Q: What does PET-OMat-S (machine-learned potential) give for Mg2TeS [Cm]?
A: The volume is 28 Å³ per atom.

Task: estimate the r2SCAN+D3(BJ)-ATM result for Ba2CdGa2O6 [C2/m].
Answer: electron effective mass 0.36 electron masses

Q: What does r2SCAN give for SrSnP2O8 [C2/m]?
A: The lattice constant a is 8.074 Å, the lattice constant b is 5.261 Å, the lattice constant c is 7.538 Å, the density is 4.118 g/cm³, the mean distance to the nearest neighbour is 1.658 Å and the β of the conventional cell is 93.49 °.
As measured, SrSnP2O8 (C2/c) has a density of 4.146 g/cm³ (single crystal, 298 K, X-ray density, single-crystal X-ray diffraction).

Q: What does r2SCAN give for NaLi3Sr2S4 [Cm]?
A: The lattice constant a is 15.73 Å, the lattice constant b is 4.228 Å, the lattice constant c is 7.345 Å, the density is 2.667 g/cm³, the mean distance to the nearest neighbour is 2.619 Å and the β of the conventional cell is 117.7 °.

Task: estimate the HSE06 result for ZrAuGa [C2/m].
Answer: volume 18 Å³ per atom

Q: What does HSE06 give for full-Heusler ZrNi2Sn?
A: The calculated band gap is 0.0 eV.
In the lab, it shows a band gap of 0 eV (Heusler, a metal, no gap).

Q: What does vdW-DF give for Pd4Sn [Cmmm]?
A: The density of states within about 0.2 eV of the Fermi level is 0.536 states/eV per atom.

Task: estimate the PET-OMat-S (machine-learned potential) result for full-Heusler TaFe2Al [Fm-3m] (+2.4% (110) biaxial strain).
Answer: energy relative to the unstrained cell 19.34 meV/atom and mean in-plane stress, positive in tension 9.559 GPa

Task: estimate the PBEsol result for Sr3CaSe4 [Cmmm] (remark: doubtful).
Answer: electron effective mass 0.37 electron masses

Task: estimate the vdW-DF-C09 result for SrLaAg2Ga2 [P-3m1] (+2.4% uniaxial strain along [11-20]).
Answer: volume 24 Å³ per atom

Q: What does PET-OMAD-S (machine-learned potential) give for CaHfTiPt2 [I-4m2]?
A: The shear modulus (Hill average) is 27.90 GPa, the Young's modulus (Hill average) is 77.52 GPa, the elastic constant C11 is 153.2 GPa, the elastic constant C12 is 94.50 GPa, the elastic constant C13 is 101.7 GPa and the elastic constant C33 is 147.2 GPa.

Q: What does optB88-vdW give for P2S3 [Pnma]?
A: The volume is 21 Å³ per atom.